Simulation summary

Within r2SCAN+rVV10, a polar o-phase (Pca21) Hf0.5Zr0.5O2 (001) film with 6 layers of metal ions and vacuum on both sides (polar axis c, Hf and Zr in alternate planes, 1×2 cell, with 2 × (OH⁻ added on the positive face and H⁺ added on the negative face), doped with 1 Ta for Hf and 1 N for O per 53 Å² cell, dopants in the outermost cation layer at the polarization's negative face) (remark: not checked against measurements) is found to have a shortest distance from Ta to N of 4.08 Å and a mean change in the bond vectors far from the dopants of 0.00 Å.
Within r2SCAN ΔSCF on r2SCAN+rVV10 geometries, a Cl atom (bonded to Mo; Cl-Mo 2.29 Å) of intact adsorbed MoOCl4 on bare monoclinic ZrO2(-111) (coverage 0.75 per nm²) (remark: not checked against measurements; partly dissociated, with a bond stretched by over 18%) is found to have an initial-state part of the Cl 2p3/2 shift (relative to Cl bonded to Mo in gaseous MoOCl4) of -1.04 eV.
Within HSE06, Li_Zn-Li_Zn in wurtzite ZnO (in its lowest form at each charge) (remark: not checked against measurements) is found to have a change in formation energy at a hydrostatic volume change of -1.5% (charge 0) of 26 meV, a change in formation energy at a hydrostatic volume change of +1.5% (charge 0) of -42 meV, a change in formation energy at -2% biaxial strain in the (001) plane (charge 0) of -14 meV, a change in formation energy at +2% biaxial strain in the (001) plane (charge 0) of -76 meV, a change in formation energy at -1% strain under uniaxial stress along [100] in the most favourable orientation (charge 0) of -41 meV and a change in formation energy at +1% strain under uniaxial stress along [100] in the most favourable orientation (charge 0) of -35 meV.
Within r2SCAN+rVV10, the band of the Si-O stretch of OH bonded to Si (mixed with the motion of the slab's own bonds; the lower in wavenumber of 2 such; one mode per cell) at the reacting site before the step Hf-O-H* + SiMe3(NMe2) → Hf-O-SiMe3* + HNMe2 (earlier: HfCl4 binds at O-H and loses Cl as HCl, then H2O replaces the grafted group's Cl with OH, releasing HCl (three times)) on Q³ α-cristobalite SiO2(101) surface (4.9 SiOH nm⁻²) (1.6 nm² cell) (remark: such values missed their lab check in r2SCAN+rVV10) is found to have a harmonic wavenumber of 909 cm-1 and a harmonic wavenumber with D in place of H of 918 cm-1.
Within TASK on r2SCAN geometries, cubic BN (F-43m) doped with Si on 3.12% of the N sites (2.7×10²¹ cm⁻³) (periodic array of neutral dopants, at the undoped r2SCAN lattice, site symmetry 3m, no spin-orbit coupling) (remark: not checked against measurements; another form is close in energy, and other methods may prefer it) is found to have a calculated mean energy of the majority-spin Si p level in the gap (above the valence band edge) of 1.81 eV, a calculated bottom of the majority-spin Si p level in the gap (above the valence band edge) of 1.31 eV, a calculated top of the majority-spin Si p level in the gap (above the valence band edge) of 2.12 eV, a filling of the majority-spin Si p level in the gap of 100 % and a share on Si of the majority-spin Si p level in the gap of 26 %.
An ordered monolayer of the sulfonic acid C10H5F17O3S (R-SO3H → RSO3* + H*, R = 1H,1H,2H,2H-perfluorodecyl, H* on a surface anion) on adsorbate-free hexagonal-phase La2O3(0001) (3.74 molecules per nm², 2 per cell) was studied in rev-vdW-DF2 (remark: this kind of calculation missed its lab check; includes a rearrangement of the surface), where its monolayer thickness (from the uncoated surface's top atom to the molecules', not counting H) equals 15.5 Å.
Within LAK with a full core hole on r2SCAN geometries, an O atom (neighbours Zn at 1.95 Å (which has 5 O), Zn at 1.97 Å (4 O), Zn at 2.09 Å (4 O), In at 2.12 Å (5 O)) in amorphous indium gallium zinc oxide with an atomic ratio of In:Ga:Zn = 1:4:1 (defect-free, quenched sample 4, 1 eV broadening, energy scale calibrated to ZnO's measured peak) (remark: not checked against measurements; a learned potential made the glass) is found to have a peak cross-section of the O K-edge absorption (1st of 4 peaks) of 0.95 Mb, a peak cross-section of the O K-edge absorption (2nd of 4 peaks) of 0.86 Mb, a peak cross-section of the O K-edge absorption (3rd of 4 peaks) of 0.51 Mb and a peak cross-section of the O K-edge absorption (4th of 4 peaks) of 0.50 Mb.
An O atom (bonded to 3 In and 1 Ga; to 2 In and 1 Ga without the defect; 3.03 Å from the defect) at an O vacancy (charge +2; the missing O was bonded to 2 In and 1 Ga; nearest metals Ga at 1.3 Å, In at 2.4 Å, In at 2.5 Å, Zn at 2.9 Å and In at 3.3 Å) in amorphous indium gallium zinc oxide with an atomic ratio of In:Ga:Zn = 10:1:1 was studied in HSE06 on r2SCAN geometries (remark: such values missed their lab check; a learned potential made the glass; includes a lasting rearrangement of the glass), where its quadrupole coupling C_Q of ¹⁷O equals 3.01 MHz.
The removal of one surface atom as CBr4(g) on 4H-SiC(0001), with one H on each top Si atom, after replacing 12.2 H per nm² by Br (0.98 nm² cell) was studied in RPBE//r2SCAN+rVV10 (remark: not checked against measurements; a rebuilt layer, which a real surface needn't reach; an upper bound; on the hexagonally stacked one of this polytype's two terraces), where its removal energy (at the easiest site found, with any ligands taken from the surface) equals 0.68 eV.
Within RPBE, Sb_2/(2×1)-O/W(110) (θ_O = 0.5 ML, O at 3-fold hollow sites) (lowest form found, unreacted with the surface) (remark: the same calculation in r2SCAN+rVV10 missed its lab check) is found to have a binding energy per atom against isolated adatoms (positive if bound) of -0.04 eV, an energy to detach one atom as an isolated adatom of -0.08 eV and a binding energy per atom against free atoms (positive if bound) of 2.62 eV.
solution-phase oxidation of the Si-Si linkage of SiH(OSiH3)2-SiH3 (a molecular cluster representing silicon's native oxide) by H2O2 together with NH3 in water (3 further explicit waters, etchant at 1 mol/L, its parts already together, multistep oxidation) was studied in ωB97M-V/SMD//B3LYP-D4 (remark: this method missed its lab check), where its Gibbs energy of the reactant complex relative to the separated reactants (25 °C) equals 35.5 kJ/mol, its Gibbs energy of the intermediate relative to the separated reactants (adduct, 25 °C) equals 21.2 kJ/mol, its Gibbs energy of the second transition state relative to the separated reactants (Si-O forms, Si-Si breaks, O-O breaks and H transfer, 25 °C) equals 53.3 kJ/mol and its Gibbs energy of the product complex relative to the separated reactants (25 °C) equals -522.7 kJ/mol.
Within r2SCAN on HSE06 geometries, Zr_Ga in zinc-blende GaAs (F-43m) (charge 0, spin 1/2, about D2 symmetry, nucleus: Ga with 4 As at 2.44 to 2.45 Å, 8.04 Å from the atom with the most spin, mean of 4 alike) (remark: another electronic state than HSE06's) is found to have a net spin on the atom (in its Voronoi cell) of 0.002 electrons.
Within r²SCAN, a Ga atom (with a share of the trapped electrons; neighbours O at 1.83, 1.94 and 1.98 Å; nearest metal In at 2.70 Å; 3.02 Å from the defect) at an O vacancy holding one H (charge -1; as H on metal; the missing O was bonded to 2 In, 1 Ga and 1 Zn; nearest metals In at 2.0 Å, In at 2.2 Å, Zn at 2.5 Å, Ga at 3.0 Å and Zn at 3.1 Å) in amorphous In-Ga-Zn oxide (In:Ga:Zn = 2:1:3) (remark: not checked against measurements; a learned potential made the glass; metals trap two of the electrons, and in HSE06 such forms are almost never as stable as charge +1; without the cell's charged background, about 0.2 eV higher per unit of positive charge; with the core hole its sign may differ) is found to have an initial-state Ga 1s binding-energy shift (relative to its element's mean in the defect-free film) of 0.18 eV and an initial-state Ga 1s binding-energy shift (relative to the same atom without the defect) of 0.14 eV.
Within HSE06, Bi_Si-S_Si in diamond cubic Si (net spin 0 μB at charge +1 and 1 μB at charge 0) (remark: it has rearranged away from the named sites; such values missed their lab check) is found to have an emission width at 0 K (hole capture at charge 0) of 0.08 eV.
Within harmonic transition-state theory on r2SCAN+rVV10//rev-vdW-DF2, SiH3CH3(ads) → SiH2CH3(ads) + H(ads) on Si-terminated CoSi2(111) at an EtCp precoverage of 3.4 nm⁻² (1.49 nm² cell) (remark: the same calculation in rev-vdW-DF2 missed its lab check on clean surfaces' barriers; the layer has a lower arrangement that the search missed; the barrier may be too high, as the path starts above the reactants' lowest state) is found to have a log10 of the forward rate constant in s⁻¹ (200 °C) of -3.3, a log10 of the forward rate constant in s⁻¹ (300 °C) of -0.8, a log10 of the forward rate constant in s⁻¹ (400 °C) of 1.0 and a log10 of the reaction probability per collision from the gas (300 °C, if the layer doesn't block it) of -13.2.
a polar o-phase (Pca21) Hf0.5Zr0.5O2 (010) film with 6 layers of metal ions and vacuum on both sides (polar axis c, Hf and Zr in alternate planes, with 3 H2O taken up on each face per 27 Å² cell) was studied in PBEsol on r2SCAN+rVV10 geometries (remark: the same calculation in r2SCAN+rVV10 missed its lab check), where its surface energy (mean of both faces, relative to the crystal and free H2O at 0 K) equals -0.58 J/m2.
The band of the scissor of SiH2 bonded to N and O (one mode per cell) at the reacting site before the step O-SiH2(NHtBu)* + H2O → O-SiH2(OH)* + tBuNH2 (earlier: SiH2(NHtBu)2 binds at O-H and loses NHtBu as tBuNH2) on amorphous InGaZnO4 surface carrying 6.9 × 10¹⁴ OH/cm² (1.2 nm² cell) was studied in rev-vdW-DF2 (remark: such values missed their lab check in r2SCAN+rVV10; one small patch, and a learned potential made the glass), where its harmonic wavenumber equals 920 cm-1.
Within r²SCAN, Ir interstitial migration in NiSi (Pnma) (axes b < a < c) is found to have a Bader charge of Ir (in the lowest state) of -2.06 e, a magnetic moment of Ir (in the lowest state) of 0 μB, a relaxation volume (in the lowest state) of 19.3 Å³, a shortest Ir-Si distance (in the lowest state) of 2.33 Å and a shortest Ir-Ni distance (in the lowest state) of 2.64 Å.
Within HSE06 on r2SCAN geometries, a Ga atom (bonded to 4 O at 1.79 to 1.90 Å) in amorphous indium gallium zinc oxide with an atomic ratio of In:Ga:Zn = 1:3:2 (defect-free, quenched sample 8) (remark: such values missed their lab check; a learned potential made the glass) is found to have a quadrupole coupling C_Q of ⁷¹Ga of -22.4 MHz.
Pt_i in 2H-MoTe2 was studied in HSE06, where its distance from the Pt atom to its nearest neighbour, Te (charge 0) equals 2.50 Å.
Ag migration by the vacancy mechanism in Ta2AlC (P63/mmc) (on Al's site, paired with a vacancy of Al) was studied in optB86b-vdW on r2SCAN geometries (remark: the same calculation in r2SCAN missed its lab check), where its activation energy of diffusion at a fixed vacancy concentration equals 0.76 eV.
Within r²SCAN, iodine trapped by the silicon vacancy in IrSi (Pnma) (I next to 6 Ir and 4 Si) is found to have a shortest I-Ir distance of 2.60 Å, a shortest I-Si distance of 2.95 Å and a distance of I from the nearest ideal Si site (a vacated one) of 0.15 Å.
Nb_Hf-Si_Hf in monoclinic HfO2 (net spin 1 μB at charge -2 and 2 μB at charge -3) was studied in HISS (remark: may be a broken-symmetry spin state; the pair isn't bound at some charges; such values missed their lab check), where its relaxation energy (charge -2, from the geometry of charge -3) equals 1.30 eV, its Huang Rhys factor (charge -2, from the geometry of charge -3) equals 23, its effective phonon energy (charge -2, along the -2/-3 configuration coordinate) equals 52 meV, its relaxation energy (charge -3, from the geometry of charge -2) equals 1.14 eV, its Huang Rhys factor (charge -3, from the geometry of charge -2) equals 22 and its effective phonon energy (charge -3, along the -2/-3 configuration coordinate) equals 47 meV.
Within HSE06, vacant O site near the boundary between non-crystalline HfO2 and non-crystalline SiO2 (5.6 Å into the amorphous HfO2 from interface 2, total charge +1, reaction: H in the O vacancy → the vacancy + H on a nearby anion) (remark: one path at one site in one model; not checked against measurements) is found to have a forward barrier of 3.14 eV.